| crystal | space group | method | volume [Å³/atom] |
|---|---|---|---|
| NbCs₂I₄F₂ | I4/mmm | r2SCAN+rVV10 | 39 |